Q: What does HSE06 hybrid DFT give for TiAl3 [C2/m]?
A: The density of electronic states g(E) within roughly 0.4 eV on either side of the Fermi level is 0.365 states/eV per atom.

Q: What does vdW-DF-C09 give for the (110) surface plane of Ta3Nb2W5 [P2/m, #10] (thickness t = 9.5 Å) (remark: doubtful)?
A: The density of electronic states g(E) within roughly 0.2 eV on either side of the Fermi level is 0.843 states/eV per atom.

Task: estimate the LDA (VWN) result for a bromine atom occupying a boron lattice site (Br_B) (6-fold site) in Ru2B3 [P63/mmc, #194] (site fraction 1/24).
Answer: density of electronic states g(E) within roughly 0.4 eV on either side of the Fermi level 0.379 states/eV per atom

Q: What does HSE06 hybrid DFT give for a neutral Sb vacancy (site 1 of 2) in Ga7PAs4Sb2 [C2] (28-atom cell, from the pure elements) (remark: doubtful: it includes the strain energy of another functional's geometry)?
A: The E_form is 2.9 eV.

Q: What does HSE06 hybrid DFT give for the (010) surface plane of Tl2Se3 [C2/c, #15] (thickness t = 9.4 Å)?
A: The electron affinity is 3.8 eV.

Task: estimate the HSE06 hybrid DFT result for Se substituting for Te (site 2 of 2) in Cd5ZnS4Te2 [P3m1] (1 in 8) (remark: doubtful: it includes the strain energy of another functional's geometry).
Answer: energy of substitution -0.6 eV

Task: estimate the r2SCAN+SOC result for the (010) surface plane of LaPd2Sn2 [C2/m, #12] (thickness t = 6.8 Å) (remark: doubtful: it includes the strain energy of another functional's geometry).
Answer: E_surf 1.2 J m-2

Q: What does optB86b-vdW give for Sc2RhZn [Fm-3m] (remark: doubtful: it includes the strain energy of another functional's geometry)?
A: The enthalpy of formation is -0.7 eV atom⁻¹.

Q: What does r2SCAN meta-GGA give for the (110) surface plane of CuInSn [F-43m, #216] (thickness t = 13.4 Å)?
A: The nearest-neighbor distance averaged over all atoms is 2.698 Å, the film thickness (nucleus to nucleus) is 11.40 Å and the minimum nearest-neighbour distance is 2.621 Å.

Task: estimate the HSE06 hybrid DFT result for the (11-20) surface plane of Ba2SrZn2Ga2 [R-3m, #166] (thickness t = 11.2 Å) (remark: doubtful: it includes the strain energy of another functional's geometry).
Answer: E_surf 0.6 J m-2

Task: estimate the MACE-MPA-0 (machine-learned potential) result for a palladium atom occupying a nickel lattice site (Pd_Ni) in CoNiZn2 [Fm-3m, #225] (site fraction 1/8).
Answer: energy of substitution -0.4 eV

Task: estimate the v2-sregTM result for SrIr2B2 [Fddd, #70].
Answer: density of electronic states g(E) within roughly 0.4 eV on either side of the Fermi level 0.187 states/eV per atom

Q: What does DFT (PBEsol) give for a carbon atom occupying a boron lattice site (C_B) in CaNi4B [P6/mmm, #191] (site fraction 1/6)?
A: The energy of substitution is 0.9 eV.

Task: estimate the r2SCAN+D3(BJ) result for a tantalum atom occupying a zirconium lattice site (Ta_Zr) (next to 4 S and 2 Se) in ZrSSe [Pm, #6] (site fraction 1/8).
Answer: computed widest DOS gap near the Fermi level EF 0.270 eV and computed E_gap (HOMO-LUMO) 0.000 eV
Measurements on ZrSSe (P-3m1) find a band gap of 1.46 eV (single crystal, n-type, approximate).

Task: estimate the r2SCAN meta-GGA result for MgRh2 [P63/mmc].
Answer: unit-cell parameter a 5.100 Å, length of lattice vector c 8.361 Å, calculated density 8.115 g/cc, nearest-neighbor distance averaged over all atoms 2.657 Å and minimum nearest-neighbour distance 2.478 Å

Q: What does HSE06 hybrid DFT give for the (100) surface plane of La2OSe2 [Cmc21, #36] (thickness t = 8.3 Å)?
A: The computed band gap is 2.7 eV.

Q: What does DFT (PBEsol) give for MgLaCu2Al [I-4m2, #119]?
A: The density of electronic states g(E) within roughly 0.4 eV on either side of the Fermi level is 0.758 states/eV per atom.

Task: estimate the DFT-LDA result for a neutral H interstitial in CsAgC2 [P42/mmc] (32-atom cell).
Answer: M_tot per cell 1 μB and largest on-site spin moment 0.439 μB

Q: What does rVV10 give for a 2D sheet of TaSn2Se6 [C2/m, #12] (1L)?
A: The WF is 5.4 eV.

Q: What does r2SCAN meta-GGA give for a gallium atom occupying a germanium lattice site (Ga_Ge) in Fe3Ge [Pm-3m, #221] (site fraction 1/8)?
A: The density of electronic states g(E) within roughly 0.4 eV on either side of the Fermi level is 0.459 states/eV per atom, the spin polarization ratio near the Fermi energy is -4.11 %, the M_tot per cell is 61.85 μB and the largest on-site spin moment is 2.726 μB.

Q: What does MACE-MPA-0 (machine-learned potential) give for Sr2TaNb4CO8 [C2, #5] (long dopant–dopant distance)?
A: The energy change ΔE on forming the pair from isolated defects is 0.230 eV.

Q: What does HISS give for MgV2ZrO6 [R3, #146] (remark: doubtful)?
A: The computed widest DOS gap near the Fermi level EF is 3.671 eV.

Task: estimate the BEEF-vdW result for the (110) surface plane of Sc2NiAg [P4/mmm, #123] (thickness t = 6.7 Å).
Answer: computed band gap 0.0 eV

Q: What does HSE06 hybrid DFT give for GaB2P2Sb [P3m1]?
A: The computed widest DOS gap near the Fermi level EF is 0.914 eV and the computed E_gap (HOMO-LUMO) is 0.914 eV.